Formula	Symmetry	Case	Method	Remark	Surface energy [J/m²]
NiCu5(11-20) surface	P-3m1, No. 164	thickness t = 5.0 Å	DFT-r2SCAN	-	2.0
Cu3Sn	Pm-3m	(111) surface, 11.0 Å film	DFT-HSE06	doubtful: it includes the strain energy of another functional's geometry	0.8